[r2SCAN] amorphous In-Ga-Zn oxide (In:Ga:Zn = 1:1:4), O atom (bonded to 1 In, 1 Ga and 1 Zn; 2.59 Å from the defect) at interstitial H (charge -1; as H on metal; nearest metals In at 1.8 Å, In at 2.1 Å, Zn at 2.2 Å, Zn at 2.4 Å and Zn at 3.2 Å) (remark: not checked against measurements; a learned potential made the glass; usually not the lowest form at this charge; without the cell's charged background, about 0.2 eV higher per unit of positive charge; with the core hole its sign may differ): initial-state O 1s binding-energy shift (relative to its element's mean in the defect-free film) = -0.05 eV, initial-state O 1s binding-energy shift (relative to the same atom without the defect) = -0.27 eV
[r2SCAN] a-In–Ga–Zn–O with cation ratio In:Ga:Zn = 2:3:1, O atom (bonded to 1 In and 2 Ga; 2.72 Å from the defect) at interstitial H (charge -1; as H on metal; nearest metals Ga at 1.6 Å, In at 1.9 Å, Ga at 2.9 Å, In at 3.3 Å and Ga at 3.4 Å) (remark: not checked against measurements; a learned potential made the glass; usually not the lowest form at this charge; includes a lasting rearrangement of the glass; without the cell's charged background, about 0.2 eV higher per unit of positive charge; with the core hole its sign may differ): initial-state O 1s binding-energy shift (relative to its element's mean in the defect-free film) = -0.55 eV, initial-state O 1s binding-energy shift (relative to the same atom without the defect) = -0.05 eV
[r2SCAN] amorphous indium gallium oxide with an atomic In:Ga ratio of 1:1, O atom (bonded to 2 In and 1 Ga; 2.82 Å from the defect) at interstitial H (charge -1; as a hydroxyl; nearest metals Ga at 2.4 Å, In at 2.5 Å, In at 2.6 Å, Ga at 2.6 Å and Ga at 2.8 Å) (remark: not checked against measurements; a learned potential made the glass; it may ionize in a larger cell; metals trap two of the electrons, and in HSE06 such forms are almost never as stable as charge +1; includes a lasting rearrangement of the glass; without the cell's charged background, about 0.2 eV higher per unit of positive charge; with the core hole its sign may differ): initial-state O 1s binding-energy shift (relative to its element's mean in the defect-free film) = -0.36 eV, initial-state O 1s binding-energy shift (relative to the same atom without the defect) = -0.18 eV
[r2SCAN] amorphous Ga-Zn oxide (Ga:Zn = 1:2), O atom (bonded to 2 Ga and 1 Zn; 3.85 Å from the defect) at an O vacancy with one H 2.6 Å away (charge -1; as H on metal; the missing O was bonded to 4 Zn; the metals nearest to the vacant site are Zn at 1.5 Å, Zn at 1.6 Å, Zn at 1.8 Å, Zn at 2.1 Å and Zn at 3.5 Å) (remark: not checked against measurements; a learned potential made the glass; metals trap two of the electrons, and in HSE06 such forms are almost never as stable as charge +1; without the cell's charged background, about 0.2 eV higher per unit of positive charge; with the core hole its sign may differ): initial-state O 1s binding-energy shift (relative to its element's mean in the defect-free film) = -0.03 eV, initial-state O 1s binding-energy shift (relative to the same atom without the defect) = 0.00 eV
[r2SCAN] amorphous indium gallium oxide with an atomic In:Ga ratio of 1:2, O atom (bonded to 1 In and 2 Ga; 3.93 Å from the defect) at interstitial H (charge -1; as a hydroxyl; nearest metals Ga at 2.4 Å, In at 2.6 Å, Ga at 2.7 Å, Ga at 2.8 Å and Ga at 3.1 Å) (remark: not checked against measurements; a learned potential made the glass; metals trap two of the electrons, and in HSE06 such forms are almost never as stable as charge +1; includes a lasting rearrangement of the glass; without the cell's charged background, about 0.2 eV higher per unit of positive charge; with the core hole its sign may differ): initial-state O 1s binding-energy shift (relative to its element's mean in the defect-free film) = 0.30 eV, initial-state O 1s binding-energy shift (relative to the same atom without the defect) = 0.00 eV
[r2SCAN] a-In–Ga–Zn–O with cation ratio In:Ga:Zn = 3:1:1, O atom (bonded to 2 In, 1 Ga and 1 Zn; to 1 In, 1 Ga and 1 Zn without the defect; 2.88 Å from the defect) at an O vacancy (charge +2; the missing O was bonded to 2 In and 2 Zn; nearest metals In at 2.0 Å, In at 2.2 Å, Zn at 2.6 Å, Zn at 2.9 Å and Zn at 3.1 Å) (remark: not checked against measurements; a learned potential made the glass; includes a lasting rearrangement of the glass; without the cell's charged background, about 0.2 eV higher per unit of positive charge; with the core hole its sign may differ): initial-state O 1s binding-energy shift (relative to its element's mean in the defect-free film) = 0.01 eV, initial-state O 1s binding-energy shift (relative to the same atom without the defect) = 0.54 eV
[r2SCAN] a-In–Ga–Zn–O with cation ratio In:Ga:Zn = 2:1:3, O atom (bonded to 1 In, 1 Ga and 2 Zn; 3.70 Å from the defect) at an O vacancy with two H 3.6 and 3.9 Å away (charge +2; as one H on metal and a hydroxyl; the missing O was bonded to 1 In and 3 Zn; the metals nearest to the vacant site are Zn at 1.7 Å, Zn at 2.2 Å, Zn at 2.2 Å, In at 2.5 Å and Zn at 3.0 Å) (remark: not checked against measurements; a learned potential made the glass; without the cell's charged background, about 0.2 eV higher per unit of positive charge; with the core hole its sign may differ): initial-state O 1s binding-energy shift (relative to its element's mean in the defect-free film) = 0.52 eV, initial-state O 1s binding-energy shift (relative to the same atom without the defect) = -0.14 eV
[r2SCAN] amorphous gallium zinc oxide with an atomic Ga:Zn ratio of 5:1, O atom (bonded to 3 Ga; 3.02 Å from the defect) at interstitial H (charge -1; as H on metal; nearest metals Ga at 1.5 Å, Ga at 2.5 Å, Ga at 2.8 Å, Ga at 2.9 Å and Ga at 2.9 Å) (remark: not checked against measurements; a learned potential made the glass; usually not the lowest form at this charge; includes a lasting rearrangement of the glass; without the cell's charged background, about 0.2 eV higher per unit of positive charge; with the core hole its sign may differ): initial-state O 1s binding-energy shift (relative to its element's mean in the defect-free film) = 0.63 eV, initial-state O 1s binding-energy shift (relative to the same atom without the defect) = -0.06 eV
[r2SCAN] amorphous In-Zn oxide (In:Zn = 1:5), O atom (bonded to 4 Zn; 3.63 Å from the defect) at interstitial H (charge +1; as a hydroxyl; nearest metals Zn at 2.3 Å, Zn at 2.4 Å, Zn at 2.5 Å, Zn at 2.6 Å and Zn at 3.1 Å) (remark: not checked against measurements; a learned potential made the glass; without the cell's charged background, about 0.2 eV higher per unit of positive charge; with the core hole its sign may differ): initial-state O 1s binding-energy shift (relative to its element's mean in the defect-free film) = 0.08 eV, initial-state O 1s binding-energy shift (relative to the same atom without the defect) = 0.06 eV
[r2SCAN] a-In–Ga–Zn–O with cation ratio In:Ga:Zn = 1:4:1, O atom (bonded to 1 In and 2 Ga; to 1 In, 2 Ga and 1 Zn without the defect; 3.44 Å from the defect) at interstitial H (charge +1; as a hydroxyl; nearest metals Ga at 2.2 Å, Zn at 2.4 Å, Ga at 2.7 Å, In at 2.8 Å and In at 2.9 Å) (remark: not checked against measurements; a learned potential made the glass; without the cell's charged background, about 0.2 eV higher per unit of positive charge; with the core hole its sign may differ): initial-state O 1s binding-energy shift (relative to its element's mean in the defect-free film) = 0.38 eV, initial-state O 1s binding-energy shift (relative to the same atom without the defect) = 0.37 eV
[r2SCAN] a-In–Ga–Zn–O with cation ratio In:Ga:Zn = 1:3:6, O atom (of a hydroxyl; neighbours Zn at 1.95 Å (which has 4 O), Zn at 2.02 Å (4 O), Zn at 2.30 Å (5 O); H at 0.974 Å; 0.97 Å from the defect) at interstitial H (charge -1; as a hydroxyl; nearest metals Zn at 2.6 Å, Zn at 2.6 Å, Zn at 2.6 Å, Ga at 2.7 Å and Zn at 2.7 Å) (remark: not checked against measurements; a learned potential made the glass; metals trap two of the electrons, and in HSE06 such forms are almost never as stable as charge +1; includes a lasting rearrangement of the glass; without the cell's charged background, about 0.2 eV higher per unit of positive charge; with the core hole its sign may differ): initial-state O 1s binding-energy shift (relative to its element's mean in the defect-free film) = 0.34 eV, initial-state O 1s binding-energy shift (relative to the same atom without the defect) = 0.68 eV
[r2SCAN] amorphous InGaZnO4, O atom (bonded to 1 In, 2 Ga and 1 Zn; 2.65 Å from the defect) at an O vacancy with one H 2.3 Å away (charge -1; as H on metal; the missing O was bonded to 3 In and 1 Ga; the metals nearest to the vacant site are In at 1.9 Å, In at 1.9 Å, Ga at 2.1 Å, In at 2.6 Å and Ga at 3.6 Å) (remark: not checked against measurements; a learned potential made the glass; it may ionize in a larger cell; metals trap two of the electrons, and in HSE06 such forms are almost never as stable as charge +1; without the cell's charged background, about 0.2 eV higher per unit of positive charge; with the core hole its sign may differ): initial-state O 1s binding-energy shift (relative to its element's mean in the defect-free film) = 0.69 eV, initial-state O 1s binding-energy shift (relative to the same atom without the defect) = 0.15 eV
[r2SCAN] amorphous In-Ga oxide (In:Ga = 3:1), O atom (bonded to 4 In; 3.24 Å from the defect) at an O vacancy with one H 2.3 Å away (charge -1; as H on metal; the missing O was bonded to 3 In; the metals nearest to the vacant site are In at 1.3 Å, In at 2.0 Å, In at 2.5 Å, In at 3.7 Å and In at 3.8 Å) (remark: not checked against measurements; a learned potential made the glass; the structure isn't a minimum in HSE06; it may ionize in a larger cell; metals trap two of the electrons, and in HSE06 such forms are almost never as stable as charge +1; without the cell's charged background, about 0.2 eV higher per unit of positive charge; with the core hole its sign may differ): initial-state O 1s binding-energy shift (relative to its element's mean in the defect-free film) = 0.11 eV, initial-state O 1s binding-energy shift (relative to the same atom without the defect) = -0.03 eV
[r2SCAN] amorphous In-Zn oxide (In:Zn = 1:2), O atom (bonded to 2 In and 2 Zn; 3.82 Å from the defect) at an O vacancy (charge 0; the missing O was bonded to 1 In and 2 Zn; nearest metals Zn at 1.6 Å, Zn at 1.6 Å, In at 1.9 Å, Zn at 3.3 Å and Zn at 3.4 Å) (remark: not checked against measurements; a learned potential made the glass; with the core hole its sign may differ): initial-state O 1s binding-energy shift (relative to its element's mean in the defect-free film) = -0.22 eV, initial-state O 1s binding-energy shift (relative to the same atom without the defect) = 0.00 eV
[r2SCAN] amorphous Ga-Zn oxide (Ga:Zn = 2:1), O atom (neighbours Ga at 1.83 Å (which has 4 O), Ga at 1.94 Å (5 O), Ga at 1.95 Å (4 O); 2.88 Å from the defect) at interstitial H (charge -1; as H on metal; nearest metals Ga at 1.6 Å, Zn at 2.5 Å, Zn at 3.0 Å, Zn at 3.1 Å and Zn at 3.2 Å) (remark: not checked against measurements; a learned potential made the glass; usually not the lowest form at this charge; without the cell's charged background, about 0.2 eV higher per unit of positive charge; with the core hole its sign may differ): initial-state O 1s binding-energy shift (relative to its element's mean in the defect-free film) = -0.41 eV, initial-state O 1s binding-energy shift (relative to the same atom without the defect) = -0.77 eV
[r2SCAN] a-In–Ga–Zn–O with cation ratio In:Ga:Zn = 1:2:1, O atom (bonded to 1 In, 1 Ga and 2 Zn; 3.23 Å from the defect) at an O vacancy holding one H (charge -1; as H on metal; the missing O was bonded to 1 In and 2 Zn; nearest metals Zn at 1.7 Å, Zn at 1.9 Å, In at 2.3 Å, Ga at 3.3 Å and Ga at 3.7 Å) (remark: not checked against measurements; a learned potential made the glass; metals trap two of the electrons, and in HSE06 such forms are almost never as stable as charge +1; without the cell's charged background, about 0.2 eV higher per unit of positive charge; with the core hole its sign may differ): initial-state O 1s binding-energy shift (relative to its element's mean in the defect-free film) = 0.21 eV, initial-state O 1s binding-energy shift (relative to the same atom without the defect) = 0.02 eV
[r2SCAN] amorphous In2O3, O atom (bonded to 3 In; 3.13 Å from the defect) at interstitial H (charge +1; as a hydroxyl; nearest metals In at 2.4 Å, In at 2.6 Å, In at 2.7 Å, In at 2.9 Å and In at 3.0 Å) (remark: not checked against measurements; a learned potential made the glass; without the cell's charged background, about 0.2 eV higher per unit of positive charge; with the core hole its sign may differ): initial-state O 1s binding-energy shift (relative to its element's mean in the defect-free film) = 0.17 eV, initial-state O 1s binding-energy shift (relative to the same atom without the defect) = 0.04 eV
[r2SCAN] amorphous In-Zn oxide (In:Zn = 5:1), O atom (bonded to 4 In; 2.73 Å from the defect) at an O vacancy with one H 2.8 Å away (charge -1; as H on metal; the missing O was bonded to 2 In and 1 Zn; the metals nearest to the vacant site are In at 1.8 Å, Zn at 1.9 Å, In at 2.5 Å, Zn at 2.7 Å and In at 3.6 Å) (remark: not checked against measurements; a learned potential made the glass; it may ionize in a larger cell; metals trap two of the electrons, and in HSE06 such forms are almost never as stable as charge +1; without the cell's charged background, about 0.2 eV higher per unit of positive charge; with the core hole its sign may differ): initial-state O 1s binding-energy shift (relative to its element's mean in the defect-free film) = -0.14 eV, initial-state O 1s binding-energy shift (relative to the same atom without the defect) = -0.11 eV
[r2SCAN] amorphous gallium zinc oxide with an atomic Ga:Zn ratio of 1:1, O atom (bonded to 3 Ga; to 3 Ga and 1 Zn without the defect; 2.89 Å from the defect) at an O vacancy (charge 0; the missing O was bonded to 2 Ga and 1 Zn; nearest metals Zn at 1.5 Å, Ga at 1.6 Å, Ga at 2.5 Å, Zn at 3.0 Å and Ga at 3.3 Å) (remark: not checked against measurements; a learned potential made the glass; with the core hole its sign may differ): initial-state O 1s binding-energy shift (relative to its element's mean in the defect-free film) = 0.08 eV, initial-state O 1s binding-energy shift (relative to the same atom without the defect) = -0.11 eV
[r2SCAN] amorphous indium zinc oxide with an atomic In:Zn ratio of 1:1, O atom (bonded to 3 In; 3.80 Å from the defect) at an O vacancy with one H 2.2 Å away (charge -1; as H on metal; the missing O was bonded to 2 In and 1 Zn; the metals nearest to the vacant site are In at 1.6 Å, In at 1.8 Å, Zn at 2.3 Å, In at 3.2 Å and In at 3.3 Å) (remark: not checked against measurements; a learned potential made the glass; the structure isn't a minimum in HSE06; it may ionize in a larger cell; metals trap two of the electrons, and in HSE06 such forms are almost never as stable as charge +1; without the cell's charged background, about 0.2 eV higher per unit of positive charge; with the core hole its sign may differ): initial-state O 1s binding-energy shift (relative to its element's mean in the defect-free film) = -0.33 eV, initial-state O 1s binding-energy shift (relative to the same atom without the defect) = -0.14 eV
[r2SCAN] a-In–Ga–Zn–O with cation ratio In:Ga:Zn = 5:1:6, O atom (bonded to 2 In and 2 Zn; to 2 In and 1 Zn without the defect; 2.79 Å from the defect) at an O vacancy (charge 0; the missing O was bonded to 2 In and 2 Zn; nearest metals In at 1.7 Å, Zn at 1.7 Å, In at 2.4 Å, Zn at 2.7 Å and Zn at 3.1 Å) (remark: not checked against measurements; a learned potential made the glass; with the core hole its sign may differ): initial-state O 1s binding-energy shift (relative to its element's mean in the defect-free film) = -0.18 eV, initial-state O 1s binding-energy shift (relative to the same atom without the defect) = 0.19 eV
[r2SCAN] amorphous indium gallium oxide with an atomic In:Ga ratio of 1:5, O atom (bonded to 3 Ga; 3.96 Å from the defect) at an O vacancy (charge 0; the missing O was bonded to 1 In and 2 Ga; nearest metals Ga at 1.3 Å, Ga at 1.4 Å, In at 2.6 Å, Ga at 3.3 Å and In at 3.7 Å) (remark: not checked against measurements; a learned potential made the glass; with the core hole its sign may differ): initial-state O 1s binding-energy shift (relative to its element's mean in the defect-free film) = -0.02 eV, initial-state O 1s binding-energy shift (relative to the same atom without the defect) = 0.10 eV
[r2SCAN] amorphous Ga2O3, O atom (of a hydroxyl; neighbours Ga at 1.92 Å (which has 5 O), Ga at 1.96 Å (3 O); H at 0.976 Å; 0.98 Å from the defect) at interstitial H (charge -1; as a hydroxyl; nearest metals Ga at 2.4 Å, Ga at 2.5 Å, Ga at 2.7 Å, Ga at 2.9 Å and Ga at 3.2 Å) (remark: not checked against measurements; a learned potential made the glass; metals trap two of the electrons; includes a lasting rearrangement of the glass; without the cell's charged background, about 0.2 eV higher per unit of positive charge; with the core hole its sign may differ): initial-state O 1s binding-energy shift (relative to its element's mean in the defect-free film) = 0.56 eV, initial-state O 1s binding-energy shift (relative to the same atom without the defect) = 1.65 eV
[r2SCAN] amorphous indium gallium oxide with an atomic In:Ga ratio of 2:1, O atom (bonded to 2 In and 1 Ga; to 3 In and 1 Ga without the defect; 2.83 Å from the defect) at an O vacancy holding one H (charge +1; as H on metal; the missing O was bonded to 1 In and 2 Ga; nearest metals In at 1.6 Å, Ga at 1.9 Å, Ga at 3.2 Å, In at 3.2 Å and Ga at 3.3 Å) (remark: not checked against measurements; a learned potential made the glass; includes a lasting rearrangement of the glass; without the cell's charged background, about 0.2 eV higher per unit of positive charge; with the core hole its sign may differ): initial-state O 1s binding-energy shift (relative to its element's mean in the defect-free film) = -0.14 eV, initial-state O 1s binding-energy shift (relative to the same atom without the defect) = -0.04 eV
[r2SCAN] amorphous gallium zinc oxide with an atomic Ga:Zn ratio of 1:5, O atom (bonded to 4 Zn; 3.00 Å from the defect) at interstitial H (charge -1; as H on metal; nearest metals Zn at 1.7 Å, Zn at 1.8 Å, Zn at 2.8 Å, Zn at 3.3 Å and Zn at 3.4 Å) (remark: not checked against measurements; a learned potential made the glass; usually not the lowest form at this charge; without the cell's charged background, about 0.2 eV higher per unit of positive charge; with the core hole its sign may differ): initial-state O 1s binding-energy shift (relative to its element's mean in the defect-free film) = 0.07 eV, initial-state O 1s binding-energy shift (relative to the same atom without the defect) = -0.17 eV
[r2SCAN] amorphous indium zinc oxide with an atomic In:Zn ratio of 1:3, O atom (bonded to 1 In and 3 Zn; 3.40 Å from the defect) at an O vacancy with one H 3.0 Å away (charge -1; as H on metal; the missing O was bonded to 1 In and 3 Zn; the metals nearest to the vacant site are Zn at 1.4 Å, Zn at 1.5 Å, In at 2.1 Å, Zn at 2.5 Å and Zn at 3.2 Å) (remark: not checked against measurements; a learned potential made the glass; it may ionize in a larger cell; metals trap two of the electrons, and in HSE06 such forms are almost never as stable as charge +1; without the cell's charged background, about 0.2 eV higher per unit of positive charge; with the core hole its sign may differ): initial-state O 1s binding-energy shift (relative to its element's mean in the defect-free film) = -0.06 eV, initial-state O 1s binding-energy shift (relative to the same atom without the defect) = -0.02 eV